Within optB88-vdW, the neutral tantalum vacancy (VTa) in WTaS2Se2 in P3m1 (24-atom supercell, elemental reference states) (remark: doubtful: it includes the strain energy of another functional's geometry) is found to have a formation energy of 4.0 eV. HfTi2VO8 (hafnium titanium vanadium oxide) in Pm was studied in PBEsol, where its theoretical gap between filled and empty levels equals 0.107 eV.